First-principles data

Q: What does RPBE//rev-vdW-DF2 give for the CH2NH–H bond-breaking step CH3NH* → CH2NH* + H* on Al-terminated D023-ZrAl3(110)?
A: The activation barrier from the adsorbed reactant is 2.31 eV.

Task: estimate the r2SCAN result for InAs (space group F-43m) doped with 2.8×10²⁰ cm⁻³ Sb occupying 1.56% of the As sublattice (neutral dopants in a periodic supercell, lattice constants fixed at the undoped r2SCAN+rVV10 values, without SOC) (remark: the same calculation in HSE06 missed its lab check).
Answer: theoretical change in the band gap on doping (between the host-like band edges) 0.004 eV

Q: What does PBEsol + Kubo-Greenwood give for Ru54Ta36C10 (amorphous) (melt-quenched, frozen ions) (remark: the same calculation in r2SCAN missed its lab check on glasses; a learned potential made the glass)?
A: The residual resistivity is 141 μΩ cm.

Q: What does HSE06-D3(BJ)//r²SCAN+rVV10 give for the reaction O-Hf(C5H5)(NMe2)2* + H2O → O-Hf(C5H5)(NMe2)(OH)* + HNMe2 (co-reactant's ligand exchange; following O-H* + HfCp(NMe2)3 → O-Hf(C5H5)(NMe2)2* + HNMe2; the grafted Hf is bonded to two O and one OH of the surface) on hydroxylated monoclinic ZrO2(001) with 7.5 bridging OH/nm² (in-plane supercell area 1.07 nm²) (remark: r2SCAN+rVV10 missed its lab check on barriers; a higher saddle may lie on the way; the barrier may be largely the molecule's release from another site; the saddle may be that of another motion)?
A: The activation barrier (from the adsorbed state) is 0.93 eV, the transition-state energy (relative to the separated reactants) is 0.08 eV and the reverse barrier (from the adsorbed products) is 0.73 eV.

Task: estimate the LDA on r²SCAN+rVV10 geometries result for Mn replacing Zn at the 180° (21-30) DW in wurtzite-phase ZnO (IDB* inversion domain boundary, kinks every 2½ unit cells, wall step by motion of these kinks, defect charge 0, 1 defect per 89 Å² of wall) (remark: not checked against measurements).
Answer: barrier for the wall to step through the defect (easier direction) 0.490 eV, barrier for the wall to step through the defect (harder direction) 0.490 eV, highest overall climb for the wall to pass the defect (easier direction) 0.546 eV, highest overall climb for the wall to pass the defect (harder direction) 0.562 eV and barrier for the same area of wall without the defect 0.524 eV

Q: What does HSE06 + one-dimensional multiphonon theory give for As on Si's site next to interstitial H in 4H-SiC in P63mc (on the quasi-cubic site of Si, net spin 1 μB at charge +1 and 0 μB at charge 0, in a metastable form at charge +1) (remark: one charge is never the lowest (negative U); other routes probably dominate; such values missed their lab check badly, and real capture can be far faster)?
A: The direct multiphonon capture cross-section at 300 K (electron capture at charge +1) is 9.7e-23 cm², the direct multiphonon capture cross-section at 150 K (electron capture at charge +1) is 6.2e-23 cm², the direct multiphonon capture cross-section at 450 K (electron capture at charge +1) is 3.7e-22 cm², the direct multiphonon capture coefficient at 300 K (electron capture at charge +1) is 1.9e-15 cm³/s and the activation energy of the capture cross-section near 300 K (electron capture at charge +1) is 0.06 eV.

Q: What does rev-vdW-DF2 give for the reaction TiCpCl2* → TiCpCl* + Cl* on Si-terminated TiSi(210) (axes b < c < a)?
A: The Ti-Cl distance in the transition state (breaking bond) is 3.73 Å, the magnitude of the transition state's imaginary frequency (rigid slab) is 32 cm-1, the net Bader charge on the adsorbate in the transition state is -0.50 e and the zero-point correction to the forward barrier is -0.02 eV.

Q: What does r2SCAN give for a Zn atom (bonded to 5 O; to 6 O without the defect; 2.55 Å from the defect) at an O vacancy with one H 3.7 Å away (charge -1; as H on metal; the missing O was bonded to 4 In; the metals nearest to the vacant site are Ga at 1.7 Å, In at 1.7 Å, In at 1.8 Å, In at 3.2 Å and Zn at 3.6 Å) in amorphous InGaZnO_x (In/Ga/Zn molar ratio 4/1/1) (remark: such values missed their lab check; a learned potential made the glass; it may ionize in a larger cell; metals trap two of the electrons, and in HSE06 such forms are almost never as stable as charge +1)?
A: The quadrupole coupling C_Q of ⁶⁷Zn is 17.8 MHz and the field-gradient asymmetry η is 0.22.